compound & system & method & remark & result \\
\hline
gas-phase reaction Mo(CO)5(NMe3) → Mo(CO)5 + NMe3 & - & a collision-limit estimate on PBE0-D3(BJ) & not checked against measurements & log10 of the upper-bound first-order rate constant (s⁻¹) in the high-pressure limit at 200 °C 4.2; log10 of the upper-bound first-order rate constant (s⁻¹) in the high-pressure limit at 300 °C 6.7; log10 of the upper-bound first-order rate constant (s⁻¹) in the high-pressure limit at 400 °C 8.4 \\
gas-phase reaction AlH2Cl → AlHCl + H & - & a collision-limit estimate on ωB97M-V//PBE0-D3(BJ) & not checked against measurements & log10 of the upper-bound first-order rate constant (s⁻¹) in the high-pressure limit at 200 °C -22.4; log10 of the upper-bound first-order rate constant (s⁻¹) in the high-pressure limit at 300 °C -15.6; log10 of the upper-bound first-order rate constant (s⁻¹) in the high-pressure limit at 400 °C -10.7 \\
the gas-phase reaction Hf(SiH3)Cl3 → HfCl3 + SiH3 & - & a collision-limit estimate on ωB97M(2)//PBE0-D3(BJ) & not checked against measurements & log10 of the upper-bound first-order rate constant (s⁻¹) in the high-pressure limit at 200 °C -10.2; log10 of the upper-bound first-order rate constant (s⁻¹) in the high-pressure limit at 300 °C -5.3; log10 of the upper-bound first-order rate constant (s⁻¹) in the high-pressure limit at 400 °C -1.9 \\
gas-phase reaction NbOI3 → NbOI2 + I & - & a collision-limit estimate on CCSD(T)//PBE0-D3(BJ) & not checked against measurements & log10 of the upper-bound first-order rate constant (s⁻¹) in the high-pressure limit at 200 °C -14.9; log10 of the upper-bound first-order rate constant (s⁻¹) in the high-pressure limit at 300 °C -9.2; log10 of the upper-bound first-order rate constant (s⁻¹) in the high-pressure limit at 400 °C -5.3 \\
gas-phase reaction SiCl2(OH2) → SiCl2 + H2O & - & a collision-limit estimate on ωB97M(2)//PBE0-D3(BJ) & not checked against measurements & log10 of the upper-bound first-order rate constant (s⁻¹) in the high-pressure limit at 200 °C 11.9; log10 of the upper-bound first-order rate constant (s⁻¹) in the high-pressure limit at 300 °C 12.7 \\
gas-phase reaction AlHF2 → AlF2 + H & - & a collision-limit estimate on ωB97M(2)//PBE0-D3(BJ) & not checked against measurements & log10 of the upper-bound first-order rate constant (s⁻¹) in the high-pressure limit at 200 °C -22.6; log10 of the upper-bound first-order rate constant (s⁻¹) in the high-pressure limit at 300 °C -15.7; log10 of the upper-bound first-order rate constant (s⁻¹) in the high-pressure limit at 400 °C -10.9 \\
gas-phase reaction Rh(hfac)(chd) → Rh(chd) + hfac & chd: 1,3-cyclohexadiene, hfac: hexafluoroacetylacetonato & a collision-limit estimate on ωB97M-V//PBE0-D3(BJ) & not checked against measurements; unsure, as CCSD(T) disagrees; a structure keeps a stray imaginary mode & log10 of the upper-bound first-order rate constant (s⁻¹) in the high-pressure limit at 200 °C -30.1; log10 of the upper-bound first-order rate constant (s⁻¹) in the high-pressure limit at 300 °C -21.0; log10 of the upper-bound first-order rate constant (s⁻¹) in the high-pressure limit at 400 °C -14.6 \\
gas-phase reaction Co(CO)2(NO)(NCMe) → Co(CO)2(NO) + MeCN & NCMe: acetonitrile & a collision-limit estimate on ωB97M(2)//PBE0-D3(BJ) & not checked against measurements & log10 of the upper-bound first-order rate constant (s⁻¹) in the high-pressure limit at 200 °C 2.4; log10 of the upper-bound first-order rate constant (s⁻¹) in the high-pressure limit at 300 °C 5.1; log10 of the upper-bound first-order rate constant (s⁻¹) in the high-pressure limit at 400 °C 7.0 \\
gas-phase reaction InMe2(tBu) → InMe2 + tBu & - & a collision-limit estimate on CCSD(T)//PBE0-D3(BJ) & not checked against measurements & log10 of the upper-bound first-order rate constant (s⁻¹) in the high-pressure limit at 200 °C -5.6; log10 of the upper-bound first-order rate constant (s⁻¹) in the high-pressure limit at 300 °C -1.3; log10 of the upper-bound first-order rate constant (s⁻¹) in the high-pressure limit at 400 °C 1.7 \\
the gas-phase reaction Zr(NHMe)4 → Zr(NHMe)3 + NHMe & - & a collision-limit estimate on r2SCAN-D4//PBE0-D3(BJ) & not checked against measurements & log10 of the upper-bound first-order rate constant (s⁻¹) in the high-pressure limit at 200 °C -20.2; log10 of the upper-bound first-order rate constant (s⁻¹) in the high-pressure limit at 300 °C -13.4; log10 of the upper-bound first-order rate constant (s⁻¹) in the high-pressure limit at 400 °C -8.6 \\
gas-phase reaction BF3(NMe3) → BF3 + NMe3 & - & a collision-limit estimate on ωB97M-V//PBE0-D3(BJ) & not checked against measurements & log10 of the upper-bound first-order rate constant (s⁻¹) in the high-pressure limit at 200 °C 5.6; log10 of the upper-bound first-order rate constant (s⁻¹) in the high-pressure limit at 300 °C 7.8; log10 of the upper-bound first-order rate constant (s⁻¹) in the high-pressure limit at 400 °C 9.4 \\
gas-phase reaction YCp3(NH3) → YCp3 + NH3 & - & a collision-limit estimate on CCSD(T)//PBE0-D3(BJ) & not checked against measurements & log10 of the upper-bound first-order rate constant (s⁻¹) in the high-pressure limit at 200 °C 8.6; log10 of the upper-bound first-order rate constant (s⁻¹) in the high-pressure limit at 300 °C 10.0; log10 of the upper-bound first-order rate constant (s⁻¹) in the high-pressure limit at 400 °C 10.9 \\
gas-phase reaction InMe3(py) → InMe3 + pyridine & py: pyridine & a collision-limit estimate on ωB97M-V//PBE0-D3(BJ) & not checked against measurements & log10 of the upper-bound first-order rate constant (s⁻¹) in the high-pressure limit at 200 °C 10.1; log10 of the upper-bound first-order rate constant (s⁻¹) in the high-pressure limit at 300 °C 11.4; log10 of the upper-bound first-order rate constant (s⁻¹) in the high-pressure limit at 400 °C 12.4 \\
gas-phase reaction ZnMe(OAc) → ZnMe + OAc & - & a collision-limit estimate on PBE0-D3(BJ) & not checked against measurements & log10 of the upper-bound first-order rate constant (s⁻¹) in the high-pressure limit at 200 °C -28.2; log10 of the upper-bound first-order rate constant (s⁻¹) in the high-pressure limit at 300 °C -20.1; log10 of the upper-bound first-order rate constant (s⁻¹) in the high-pressure limit at 400 °C -14.4 \\
gas-phase reaction [InH2(vinyl)]2 → 2 InH2(vinyl) & - & a collision-limit estimate on CCSD(T)//PBE0-D3(BJ) & not checked against measurements & log10 of the upper-bound first-order rate constant (s⁻¹) in the high-pressure limit at 200 °C 9.2; log10 of the upper-bound first-order rate constant (s⁻¹) in the high-pressure limit at 300 °C 11.0; log10 of the upper-bound first-order rate constant (s⁻¹) in the high-pressure limit at 400 °C 12.2 \\
gas-phase reaction In(NH2)2(NMe2) → In(NH2)2 + NMe2 & - & a collision-limit estimate on PBE0-D3(BJ) & not checked against measurements & log10 of the upper-bound first-order rate constant (s⁻¹) in the high-pressure limit at 200 °C -5.1; log10 of the upper-bound first-order rate constant (s⁻¹) in the high-pressure limit at 300 °C -0.9; log10 of the upper-bound first-order rate constant (s⁻¹) in the high-pressure limit at 400 °C 2.1 \\
gas-phase reaction Ti(MeCp)(NEtMe)3 → Ti(MeCp)(NEtMe)2 + NEtMe & - & a collision-limit estimate on PBE0-D3(BJ) & not checked against measurements & log10 of the upper-bound first-order rate constant (s⁻¹) in the high-pressure limit at 200 °C -7.2; log10 of the upper-bound first-order rate constant (s⁻¹) in the high-pressure limit at 300 °C -2.2; log10 of the upper-bound first-order rate constant (s⁻¹) in the high-pressure limit at 400 °C 1.2 \\
gas-phase reaction W(iBu)Cl5 → WCl5 + iBu & - & a collision-limit estimate on r2SCAN-D4//PBE0-D3(BJ) & not checked against measurements; spin-orbit coupling is treated only roughly; at the collision or kT/h limit & log10 of the upper-bound first-order rate constant (s⁻¹) in the high-pressure limit at 400 °C 13.1 \\
gas-phase reaction FeCl → Fe + Cl & - & a collision-limit estimate on CCSD(T)//PBE0-D3(BJ) & not checked against measurements; a ground state's spin is unsure; a large T1 diagnostic & log10 of the upper-bound first-order rate constant (s⁻¹) in the high-pressure limit at 200 °C -17.0; log10 of the upper-bound first-order rate constant (s⁻¹) in the high-pressure limit at 300 °C -11.5; log10 of the upper-bound first-order rate constant (s⁻¹) in the high-pressure limit at 400 °C -7.5 \\
gas-phase reaction ClF3 → ClF2 + F & - & a collision-limit estimate on ωB97M-V//PBE0-D3(BJ) & not checked against measurements & log10 of the upper-bound first-order rate constant (s⁻¹) in the high-pressure limit at 200 °C -4.4; log10 of the upper-bound first-order rate constant (s⁻¹) in the high-pressure limit at 300 °C -0.6; log10 of the upper-bound first-order rate constant (s⁻¹) in the high-pressure limit at 400 °C 2.0 \\
gas-phase reaction BiBr → Bi + Br & - & a collision-limit estimate on ωB97M-V//PBE0-D3(BJ) & not checked against measurements; spin-orbit coupling is treated only roughly & log10 of the upper-bound first-order rate constant (s⁻¹) in the high-pressure limit at 200 °C -12.2; log10 of the upper-bound first-order rate constant (s⁻¹) in the high-pressure limit at 300 °C -7.6; log10 of the upper-bound first-order rate constant (s⁻¹) in the high-pressure limit at 400 °C -4.3 \\
gas-phase reaction NI → N + I & - & a collision-limit estimate on r2SCAN-D4//PBE0-D3(BJ) & not checked against measurements & log10 of the upper-bound first-order rate constant (s⁻¹) in the high-pressure limit at 200 °C -5.4; log10 of the upper-bound first-order rate constant (s⁻¹) in the high-pressure limit at 300 °C -1.9; log10 of the upper-bound first-order rate constant (s⁻¹) in the high-pressure limit at 400 °C 0.6 \\
gas-phase reaction AlMe2(iPr) → AlMe2 + iPr & - & a collision-limit estimate on PBE0-D3(BJ) & not checked against measurements & log10 of the upper-bound first-order rate constant (s⁻¹) in the high-pressure limit at 200 °C -12.2; log10 of the upper-bound first-order rate constant (s⁻¹) in the high-pressure limit at 300 °C -6.8; log10 of the upper-bound first-order rate constant (s⁻¹) in the high-pressure limit at 400 °C -3.0 \\
gas-phase reaction Zr(OH)(OMe)3 → Zr(OH)(OMe)2 + OMe & - & a collision-limit estimate on CCSD(T)//PBE0-D3(BJ) & not checked against measurements & log10 of the upper-bound first-order rate constant (s⁻¹) in the high-pressure limit at 200 °C -33.2; log10 of the upper-bound first-order rate constant (s⁻¹) in the high-pressure limit at 300 °C -24.0; log10 of the upper-bound first-order rate constant (s⁻¹) in the high-pressure limit at 400 °C -17.5 \\